Calculated properties

Compound	Symmetry	System	Functional	Result	measured
fluorite-type CoSi2	Fm-3m	-	PBEsol+SOC	electronic density of states near the Fermi level (within about 0.2 eV) 0.339 states/eV per atom; Fermi-surface average of vF 7.593 10⁵ m/s	-
Ni3Fe	No. 166	-	DFT-PBE	electronic density of states near the Fermi level (within about 0.2 eV) 1.215 states/eV per atom; Fermi-surface average of vF 2.694 10⁵ m/s; DOS spin polarization near EF -70.27 %; largest atomic spin magnetic moment 2.567 Bohr magnetons	Ni3Fe (Cu3Au type (L1_2), Pm-3m): ordered moment 2.97 μB (for Fe, 298 K, neutron diffraction and magnetization)
TiTaSiGe	No. 47	(001) in-plane biaxial strain of +2.25%, no out-of-plane cell relaxation	DFT-PBEsol	electronic density of states near the Fermi level (within about 0.2 eV) 0.501 states/eV per atom; total energy per atom referenced to zero strain 14.94 meV per atom; mean in-plane stress (negative in compression) 6.665 GPa	-
ZrMoRu2N2	P4mm	-	DFT-PBE	electronic density of states near the Fermi level (within about 0.2 eV) 0.783 states/eV per atom	-
PtCoGeSi	Pmc21	-4.5% uniaxial strain along [100], other dimensions held	revPBE	electronic density of states near the Fermi level (within about 0.2 eV) 0.290 states/eV per atom	-
ordered Sn0.5Ge0.5	No. 187	(11-20) in-plane biaxial strain of +3%, no out-of-plane cell relaxation	DFT-PBEsol	electronic density of states near the Fermi level (within about 0.2 eV) 0.074 states/eV per atom; total energy per atom referenced to zero strain 18.55 meV per atom; mean in-plane stress (negative in compression) 3.359 GPa	-
VZn3	Pm-3m	-	DFT (r2SCAN)	electronic density of states near the Fermi level (within about 0.2 eV) 0.460 states/eV per atom; Fermi-surface average of vF 3.877 10⁵ m/s	-
NiAg	No. 166	-	rev-vdW-DF2	electronic density of states near the Fermi level (within about 0.2 eV) 0.967 states/eV per atom; Fermi-surface average of vF 3.281 10⁵ m/s; DOS spin polarization near EF -47.40 %; largest atomic spin magnetic moment 0.291 Bohr magnetons	-